Relaxed structures from a DFT study of the aqueous cleavage of the In-As bond of In(OH)2(H2O)-AsH2 (a cluster model of InAs) by HF; 2 further explicit waters

They can include metastable forms and fragments. Learned potentials proposed many of the starting structures.

The reactants' complex (1 As, 1 F, 11 H, 1 In and 5 O atoms, singlet), relaxed in B3LYP-D4 in a continuum of water:
19
pbc="F F F"
O -0.887 -0.242 -1.852
In 0.827 -0.82 -0.521
O 1.277 1.107 0.13
O -0.701 -0.987 1.114
As 2.151 -2.93 -1.169
F -2.6 0.213 -0.102
O 0.619 0.77 2.739
O -1.142 2.497 0.187
H -1.148 -0.96 -2.453
H 2.126 1.427 -0.209
H -0.371 -0.416 1.856
H -1.533 -0.535 0.762
H 1.073 -3.315 -2.181
H 2.941 -2.139 -2.21
H -1.689 -0.054 -1.242
H 0.972 1.055 1.855
H 0.082 1.515 3.049
H -0.248 2.089 0.138
H -1.749 1.726 0.11

The products' complex (1 As, 1 F, 11 H, 1 In and 5 O atoms, singlet), relaxed in B3LYP-D4 in a continuum of water:
19
pbc="F F F"
O 1.526 -2.792 -0.883
In 0.549 -1.017 -0.578
O 2.213 -0.462 0.917
O -1.158 -1.553 -2.02
As 1.079 2.613 1.798
F 1.121 0.54 -1.783
O -3.057 -0.251 -0.663
O -0.884 -0.53 0.831
H 1.036 -3.317 -1.534
H 2.048 0.446 1.263
H -0.418 2.711 2.055
H -1.012 -1.243 -2.929
H 1.449 3.587 2.906
H 1.072 3.672 0.706
H -2.335 -0.283 0.03
H -3.776 -0.802 -0.317
H -1.983 -1.097 -1.691
H 3.099 -0.433 0.519
H -0.569 0.209 1.375

An intermediate (1 As, 1 F, 11 H, 1 In and 5 O atoms, singlet), relaxed in B3LYP-D4 in a continuum of water:
19
pbc="F F F"
O -1.484 1.131 -0.74
In -0.969 -0.855 -1.069
O -0.318 -1.275 1.034
O 1.324 0.554 1.885
As -2.19 -2.835 -2.192
F 0.969 -0.462 -1.755
O -0.458 2.524 1.265
O 2.982 0.398 -0.303
H -0.868 2.03 0.494
H 0.35 -0.597 1.399
H 1.994 0.572 1.159
H 0.088 -2.151 1.138
H -3.475 -2.517 -1.429
H -1.699 -3.786 -1.101
H 0.75 1.343 1.715
H -0.079 3.329 0.882
H -2.443 1.246 -0.82
H 3.278 1.248 -0.661
H 2.247 0.104 -0.901

An intermediate (1 As, 1 F, 11 H, 1 In and 5 O atoms, singlet), relaxed in B3LYP-D4 in a continuum of water:
19
pbc="F F F"
O -0.87 1.66 -2.136
In -0.15 0.705 -0.46
O -0.321 1.175 1.551
O -2.309 -0.077 -0.232
As 2.527 1.176 -0.774
F -1.728 -2.464 0.458
O -0.947 -1.233 2.756
O 0.237 -1.477 -0.695
H -0.134 2.104 -2.585
H 0.529 1.515 1.87
H -2.254 -1.045 0.042
H -2.791 -0.059 -1.074
H 3.172 2.113 0.21
H 3.442 -0.014 -0.678
H 2.972 1.778 -2.078
H -0.704 -0.355 2.37
H -1.248 -1.752 1.976
H 1.084 -1.749 -0.305
H -0.506 -2.002 -0.218

An intermediate (1 As, 1 F, 11 H, 1 In and 5 O atoms, singlet), relaxed in B3LYP-D4 in a continuum of water:
19
pbc="F F F"
O 0.562 0.92 -2.087
In 0.985 0.418 -0.108
O 1.345 -1.567 0.437
O -0.904 -2.36 1.56
As 0.404 2.16 1.825
F 3.019 0.948 -0.198
O -1.515 -0.582 -2.72
O -1.294 -0.163 -0.024
H 1.381 0.971 -2.602
H 0.019 -2.187 1.206
H 1.525 3.03 2.309
H -1.163 -3.219 1.194
H -0.665 3.161 1.497
H -0.111 1.557 3.098
H -1.357 -0.986 0.523
H -2.179 -0.046 -3.179
H -0.704 0.001 -2.647
H 2.213 -1.646 0.86
H -1.561 -0.412 -0.944

An intermediate (1 As, 1 F, 11 H, 1 In and 5 O atoms, singlet), relaxed in B3LYP-D4 in a continuum of water:
19
pbc="F F F"
O 1.422 1.019 -0.312
In 0.42 -0.775 0.176
O -1.211 -0.037 -1.348
O 1.452 -1.562 -1.783
As -0.975 0.422 2.291
F 1.971 -1.53 1.378
O -0.489 2.548 -1.252
O -0.714 -2.53 0.125
H 1.859 1.355 0.486
H 1.479 -2.532 -1.825
H -0.323 1.568 3.021
H 2.376 -1.274 -1.872
H -2.305 1.059 1.979
H -1.382 -0.419 3.474
H -1.13 0.952 -1.417
H -0.208 2.946 -2.089
H 0.326 2.082 -0.884
H -2.109 -0.213 -1.026
H -0.46 -3.081 0.88

The products' complex (1 As, 1 F, 11 H, 1 In and 5 O atoms, singlet), relaxed in B3LYP-D4 in a continuum of water:
19
pbc="F F F"
O 1.005 -2.165 -1.581
In -0.16 -0.686 -0.712
O 1.359 -0.423 1.024
O -1.851 -1.15 -2.259
As 0.955 2.866 1.837
F 0.62 0.925 -1.801
O -1.034 -2.551 0.456
O -1.596 0.359 0.354
H 1.586 -1.755 -2.239
H 1.351 0.509 1.34
H -0.45 3.403 1.602
H -1.513 -1.394 -3.136
H 1.128 3.583 3.168
H 1.629 3.962 1.026
H -1.245 -2.348 1.382
H -0.423 -3.305 0.49
H -2.448 -0.398 -2.412
H 2.274 -0.594 0.745
H -1.189 1.16 0.715

The reactants' complex (1 As, 1 F, 11 H, 1 In and 5 O atoms, singlet), relaxed in B3LYP-D4 in a continuum of water:
19
pbc="F F F"
O -1.042 -0.116 -1.083
In 0.85 -0.42 0.108
O 1.034 1.475 0.924
O -0.697 -0.832 1.846
As 2.057 -2.7 0
F -2.748 0.188 0.706
O 1.876 0.516 -1.884
O -1.48 2.542 1.202
H -1.247 -0.879 -1.648
H 1.65 2.008 0.398
H -0.461 -0.34 2.649
H -1.575 -0.448 1.536
H 0.716 -3.43 -0.059
H 2.156 -2.615 -1.522
H -1.83 -0.005 -0.437
H 1.372 1.251 -2.273
H 1.948 -0.145 -2.593
H -0.553 2.21 1.096
H -2.028 1.742 1.035

An intermediate (1 As, 1 F, 11 H, 1 In and 5 O atoms, singlet), relaxed in B3LYP-D4 in a continuum of water:
19
pbc="F F F"
O -0.943 1.09 0.85
In -0.622 -0.156 -0.812
O 0.234 -1.764 0.196
O -2.857 -1.022 -0.304
As -1.164 0.361 -3.293
F 1.591 0.798 -1.012
O 2.828 0.713 0.992
O 0.882 0.846 2.69
H -1.046 2.012 0.569
H 0.417 -2.48 -0.43
H -2.934 -1.315 0.619
H -3.065 -1.81 -0.834
H -2.019 -0.898 -3.428
H 0.093 -0.359 -3.778
H 2.188 0.744 -0.085
H 3.264 -0.15 1.081
H 2.125 0.76 1.729
H 0.889 1.644 3.24
H 0.14 0.984 2.01
